- tetragonal PbTiO4 (I4_1md): DFT-r2SCAN total magnetic moment per atom 0.00 μB per atom
- Ca2Pb3Bi3 (Pmmm): DFT-r2SCAN total magnetic moment per atom 0.00 μB per atom
- orthorhombic La3Pd2Al9 (Immm): DFT-r2SCAN total magnetic moment per atom 0.00 μB per atom
- trigonal Pb3Mn5V2O16 (P-3m1): r²SCAN+U (remark: the magnetic order is undecided) total magnetic moment per atom 0.73 μB per atom
- rhombohedral NaSmSe2 (R-3m): DFT-r2SCAN (remark: 4f moments left out) total magnetic moment per atom 0.00 μB per atom
- Hf2Zr2C3 (C2/c): DFT-r2SCAN total magnetic moment per atom 0.00 μB per atom
- tetragonal PrAgSb2 (P4/nmm): DFT-r2SCAN (remark: 4f moments left out) total magnetic moment per atom 0.00 μB per atom
- alpha-SmB3O6: DFT-HSE06 (remark: 4f moments left out) total magnetic moment per atom 0.00 μB per atom
- orthorhombic Fe2CoB2 (Cmmm): DFT-r2SCAN total magnetic moment per atom 1.32 μB per atom
- rhombohedral Eu2SbI (R-3m): DFT-r2SCAN total magnetic moment per atom 0.00 μB per atom
- tetragonal TbZnSn2 (P4/nmm): DFT-r2SCAN (remark: 4f moments left out) total magnetic moment per atom 0.00 μB per atom
- trigonal BaCdGa4O8 (P-31m): r²SCANh total magnetic moment per atom 0.00 μB per atom
- tetragonal Y4HfN5 (I4/m): DFT-r2SCAN total magnetic moment per atom 0.00 μB per atom
- monoclinic Ba2ThZrO6 (C2/m): DFT-r2SCAN total magnetic moment per atom 0.00 μB per atom
- tetragonal LaPtGa3 (I-4m2): DFT-r2SCAN total magnetic moment per atom 0.00 μB per atom
- NaSnF5 (C2/c): DFT-r2SCAN total magnetic moment per atom 0.00 μB per atom
- CsHg3Bi (I4mm): r²SCAN+rVV10 total magnetic moment per atom 0.00 μB per atom
- trigonal CdGaPS (P3m1): DFT-r2SCAN total magnetic moment per atom 0.00 μB per atom
- tetragonal Li3PS4 (I-42m): DFT-r2SCAN total magnetic moment per atom 0.00 μB per atom
- hexagonal Mg(SH)I (P6_3mc): r²SCAN+rVV10 total magnetic moment per atom 0.00 μB per atom
- monoclinic LiErCl4 (P2/c): r²SCAN+rVV10 (remark: 4f moments left out) total magnetic moment per atom 0.00 μB per atom
- orthorhombic Sr(N3)2 (Fddd): DFT-r2SCAN total magnetic moment per atom 0.00 μB per atom
- triclinic NaPdF3 (P-1): DFT-HSE06 total magnetic moment per atom 0.00 μB per atom
- HfW2O8 (P213): DFT-HSE06 total magnetic moment per atom 0.00 μB per atom
- tetragonal LiGdSn2 (P4/mmm): DFT-r2SCAN total magnetic moment per atom 0.00 μB per atom
- cubic In7AlSb8 (F-43m): r²SCAN+rVV10 total magnetic moment per atom 0.00 μB per atom
- rhombohedral Bi10Te3 (R-3m): r²SCAN+D4 total magnetic moment per atom 0.00 μB per atom
- monoclinic Ba2Cu2O3 (C2/m): DFT-r2SCAN total magnetic moment per atom 0.00 μB per atom
- NaTlO2 (R-3m): DFT-r2SCAN total magnetic moment per atom 0.00 μB per atom
- chalcopyrite BeGeP2: optB86b-vdW total magnetic moment per atom 0.00 μB per atom
- tetragonal CaAu2O4 (I4_1/a): r²SCAN+U total magnetic moment per atom 0.00 μB per atom
- tetragonal ZnMnGa4S8 (P-4): r²SCAN+rVV10 total magnetic moment per atom 0.00 μB per atom